First-principles data

- aluminum nitride, zinc-on-aluminum substitution adjacent to a calcium-on-aluminum substitution (ZnAl–CaAl), charge 0, spin 1, about C1 symmetry, nucleus: N with 3 Al at 1.90 to 1.94 Å and 1 Ca at 2.23 Å, with the most spin: HSE06 ¹⁴N principal hyperfine coupling constant (smallest in magnitude) -6.39 MHz, nitrogen-14 hyperfine interaction tensor eigenvalue with the middle absolute value -6.42 MHz, ¹⁴N hyperfine A-tensor eigenvalue with the largest absolute value 47.0 MHz, core spin-polarisation contribution to the ¹⁴N Fermi contact term -17.7 MHz
- hexagonal boron nitride, oxygen-on-nitrogen substitution adjacent to an oxygen-on-nitrogen substitution (ON–ON), at the measured lattice, charge +1, spin 1/2, about Cs symmetry, nucleus: N with 3 B at 1.42 to 1.46 Å, 2.89 Å from the atom with the most spin, mean of 2 alike: HSE06 ¹⁴N principal hyperfine coupling constant (smallest in magnitude) 0.03 MHz, nitrogen-14 hyperfine interaction tensor eigenvalue with the middle absolute value 0.35 MHz, ¹⁴N hyperfine A-tensor eigenvalue with the largest absolute value 0.51 MHz, core spin-polarisation contribution to the ¹⁴N Fermi contact term -0.09 MHz
- gallium nitride, tin-on-gallium substitution adjacent to a lithium-on-gallium substitution (SnGa–LiGa), charge 0, spin 1/2, about C1 symmetry, nucleus: N with 4 Ga at 1.95 Å, 2.99 Å from the atom with the most spin: HSE06 ¹⁴N principal hyperfine coupling constant (smallest in magnitude) 1.49 MHz, nitrogen-14 hyperfine interaction tensor eigenvalue with the middle absolute value 1.50 MHz, ¹⁴N hyperfine A-tensor eigenvalue with the largest absolute value 9.41 MHz, core spin-polarisation contribution to the ¹⁴N Fermi contact term -2.56 MHz